Simulation summary

Mn3SiS2F6 [C2, No. 5] was studied in r2SCAN+U, where its vibrational Helmholtz energy A_vib at 50 K equals 56 meV/atom, its vibrational Helmholtz energy A_vib at 100 K equals 53 meV/atom, its vibrational Helmholtz energy A_vib at 200 K equals 41 meV/atom, its vibrational Helmholtz energy A_vib at 298 K equals 20 meV/atom, its vibrational Helmholtz energy A_vib at 600 K equals -82 meV/atom and its vibrational Helmholtz energy A_vib at 1000 K equals -274 meV/atom. YCuAl [P-62m, No. 189] was studied in r²SCAN, where its vibrational Helmholtz energy A_vib at 50 K equals 31 meV/atom, its vibrational Helmholtz energy A_vib at 100 K equals 28 meV/atom, its vibrational Helmholtz energy A_vib at 200 K equals 10 meV/atom, its vibrational Helmholtz energy A_vib at 298 K equals -19 meV/atom, its vibrational Helmholtz energy A_vib at 600 K equals -150 meV/atom and its vibrational Helmholtz energy A_vib at 1000 K equals -383 meV/atom. Li3AlBi2 [Ibam, No. 72] was studied in r²SCAN, where its vibrational Helmholtz energy A_vib at 50 K equals 31 meV/atom, its vibrational Helmholtz energy A_vib at 100 K equals 25 meV/atom, its vibrational Helmholtz energy A_vib at 200 K equals 2 meV/atom, its vibrational Helmholtz energy A_vib at 298 K equals -31 meV/atom, its vibrational Helmholtz energy A_vib at 600 K equals -175 meV/atom and its vibrational Helmholtz energy A_vib at 1000 K equals -426 meV/atom. Within r2SCAN+rVV10, RuC4O4F6 [P-1, No. 2] is found to have a vibrational Helmholtz energy A_vib at 50 K of 108 meV/atom, a vibrational Helmholtz energy A_vib at 100 K of 105 meV/atom, a vibrational Helmholtz energy A_vib at 200 K of 95 meV/atom, a vibrational Helmholtz energy A_vib at 298 K of 80 meV/atom, a vibrational Helmholtz energy A_vib at 600 K of 3 meV/atom and a vibrational Helmholtz energy A_vib at 1000 K of -148 meV/atom. A15 V3Co was studied in r²SCAN, where its vibrational Helmholtz energy A_vib at 50 K equals 43 meV/atom, its vibrational Helmholtz energy A_vib at 100 K equals 42 meV/atom, its vibrational Helmholtz energy A_vib at 200 K equals 31 meV/atom, its vibrational Helmholtz energy A_vib at 298 K equals 11 meV/atom, its vibrational Helmholtz energy A_vib at 600 K equals -93 meV/atom and its vibrational Helmholtz energy A_vib at 1000 K equals -290 meV/atom. Ag2MnSnTe4 [I-42m, No. 121] was studied in r2SCAN+rVV10, where its vibrational Helmholtz energy A_vib at 50 K equals 18 meV/atom, its vibrational Helmholtz energy A_vib at 100 K equals 9 meV/atom, its vibrational Helmholtz energy A_vib at 200 K equals -23 meV/atom, its vibrational Helmholtz energy A_vib at 298 K equals -66 meV/atom, its vibrational Helmholtz energy A_vib at 600 K equals -243 meV/atom and its vibrational Helmholtz energy A_vib at 1000 K equals -537 meV/atom. Within r²SCAN, Ca2LaTaN4 [Pmn21, No. 31] is found to have a vibrational Helmholtz energy A_vib at 50 K of 61 meV/atom, a vibrational Helmholtz energy A_vib at 100 K of 59 meV/atom, a vibrational Helmholtz energy A_vib at 200 K of 48 meV/atom, a vibrational Helmholtz energy A_vib at 298 K of 29 meV/atom, a vibrational Helmholtz energy A_vib at 600 K of -66 meV/atom and a vibrational Helmholtz energy A_vib at 1000 K of -249 meV/atom. Within r²SCAN, AgNO3 [R3c, No. 161] is found to have a vibrational Helmholtz energy A_vib at 50 K of 87 meV/atom, a vibrational Helmholtz energy A_vib at 100 K of 82 meV/atom, a vibrational Helmholtz energy A_vib at 200 K of 66 meV/atom, a vibrational Helmholtz energy A_vib at 298 K of 41 meV/atom, a vibrational Helmholtz energy A_vib at 600 K of -64 meV/atom and a vibrational Helmholtz energy A_vib at 1000 K of -256 meV/atom. Gd2O3 [R-3c, No. 167] was studied in r²SCAN, where its vibrational Helmholtz energy A_vib at 50 K equals 51 meV/atom, its vibrational Helmholtz energy A_vib at 100 K equals 49 meV/atom, its vibrational Helmholtz energy A_vib at 200 K equals 37 meV/atom, its vibrational Helmholtz energy A_vib at 298 K equals 16 meV/atom, its vibrational Helmholtz energy A_vib at 600 K equals -88 meV/atom and its vibrational Helmholtz energy A_vib at 1000 K equals -282 meV/atom. Within r2SCAN+rVV10, C14H16N14Zn [C2/m, No. 12] is found to have a vibrational Helmholtz energy A_vib at 50 K of 202 meV/atom, a vibrational Helmholtz energy A_vib at 100 K of 201 meV/atom, a vibrational Helmholtz energy A_vib at 200 K of 195 meV/atom, a vibrational Helmholtz energy A_vib at 298 K of 185 meV/atom, a vibrational Helmholtz energy A_vib at 600 K of 137 meV/atom and a vibrational Helmholtz energy A_vib at 1000 K of 36 meV/atom. Within r²SCAN, DyGa [Cmcm] is found to have a vibrational Helmholtz energy A_vib at 50 K of 21 meV/atom, a vibrational Helmholtz energy A_vib at 100 K of 15 meV/atom, a vibrational Helmholtz energy A_vib at 200 K of -11 meV/atom, a vibrational Helmholtz energy A_vib at 298 K of -48 meV/atom, a vibrational Helmholtz energy A_vib at 600 K of -208 meV/atom and a vibrational Helmholtz energy A_vib at 1000 K of -479 meV/atom. CdCo2F6 [P-31m] was studied in r2SCAN+U, where its vibrational Helmholtz energy A_vib at 50 K equals 47 meV/atom, its vibrational Helmholtz energy A_vib at 100 K equals 45 meV/atom, its vibrational Helmholtz energy A_vib at 200 K equals 32 meV/atom, its vibrational Helmholtz energy A_vib at 298 K equals 10 meV/atom, its vibrational Helmholtz energy A_vib at 600 K equals -98 meV/atom and its vibrational Helmholtz energy A_vib at 1000 K equals -298 meV/atom. BiTiSbO6 [P312, No. 149] was studied in r²SCAN, where its vibrational Helmholtz energy A_vib at 50 K equals 65 meV/atom, its vibrational Helmholtz energy A_vib at 100 K equals 63 meV/atom, its vibrational Helmholtz energy A_vib at 200 K equals 53 meV/atom, its vibrational Helmholtz energy A_vib at 298 K equals 35 meV/atom, its vibrational Helmholtz energy A_vib at 600 K equals -55 meV/atom and its vibrational Helmholtz energy A_vib at 1000 K equals -230 meV/atom. Within r2SCAN+rVV10, LaBiSe3 [P21/m, No. 11] is found to have a vibrational Helmholtz energy A_vib at 50 K of 19 meV/atom, a vibrational Helmholtz energy A_vib at 100 K of 12 meV/atom, a vibrational Helmholtz energy A_vib at 200 K of -15 meV/atom, a vibrational Helmholtz energy A_vib at 298 K of -55 meV/atom, a vibrational Helmholtz energy A_vib at 600 K of -221 meV/atom and a vibrational Helmholtz energy A_vib at 1000 K of -500 meV/atom. Within r²SCAN, Co7Ir [Fm-3m] is found to have a vibrational Helmholtz energy A_vib at 50 K of 36 meV/atom, a vibrational Helmholtz energy A_vib at 100 K of 33 meV/atom, a vibrational Helmholtz energy A_vib at 200 K of 19 meV/atom, a vibrational Helmholtz energy A_vib at 298 K of -6 meV/atom, a vibrational Helmholtz energy A_vib at 600 K of -125 meV/atom and a vibrational Helmholtz energy A_vib at 1000 K of -342 meV/atom. BeSnSb2 [I-42d, No. 122] was studied in r2SCAN+rVV10, where its vibrational Helmholtz energy A_vib at 50 K equals 37 meV/atom, its vibrational Helmholtz energy A_vib at 100 K equals 32 meV/atom, its vibrational Helmholtz energy A_vib at 200 K equals 12 meV/atom, its vibrational Helmholtz energy A_vib at 298 K equals -19 meV/atom, its vibrational Helmholtz energy A_vib at 600 K equals -153 meV/atom and its vibrational Helmholtz energy A_vib at 1000 K equals -390 meV/atom. Within r2SCAN+U, Mg6NiO8 [Fm-3m, No. 225] is found to have a vibrational Helmholtz energy A_vib at 50 K of 78 meV/atom, a vibrational Helmholtz energy A_vib at 100 K of 77 meV/atom, a vibrational Helmholtz energy A_vib at 200 K of 73 meV/atom, a vibrational Helmholtz energy A_vib at 298 K of 63 meV/atom, a vibrational Helmholtz energy A_vib at 600 K of -2 meV/atom and a vibrational Helmholtz energy A_vib at 1000 K of -143 meV/atom. Within r²SCAN, BiFeSe [Pbca, No. 61] is found to have a vibrational Helmholtz energy A_vib at 50 K of 22 meV/atom, a vibrational Helmholtz energy A_vib at 100 K of 16 meV/atom, a vibrational Helmholtz energy A_vib at 200 K of -10 meV/atom, a vibrational Helmholtz energy A_vib at 298 K of -48 meV/atom, a vibrational Helmholtz energy A_vib at 600 K of -207 meV/atom and a vibrational Helmholtz energy A_vib at 1000 K of -478 meV/atom. Ba2PrSbO6 [R-3, No. 148] was studied in r²SCAN, where its vibrational Helmholtz energy A_vib at 50 K equals 52 meV/atom, its vibrational Helmholtz energy A_vib at 100 K equals 49 meV/atom, its vibrational Helmholtz energy A_vib at 200 K equals 34 meV/atom, its vibrational Helmholtz energy A_vib at 298 K equals 11 meV/atom, its vibrational Helmholtz energy A_vib at 600 K equals -99 meV/atom and its vibrational Helmholtz energy A_vib at 1000 K equals -301 meV/atom. AuF2 [Cmce, No. 64] was studied in r2SCAN+rVV10, where its vibrational Helmholtz energy A_vib at 50 K equals 37 meV/atom, its vibrational Helmholtz energy A_vib at 100 K equals 33 meV/atom, its vibrational Helmholtz energy A_vib at 200 K equals 13 meV/atom, its vibrational Helmholtz energy A_vib at 298 K equals -16 meV/atom, its vibrational Helmholtz energy A_vib at 600 K equals -147 meV/atom and its vibrational Helmholtz energy A_vib at 1000 K equals -380 meV/atom.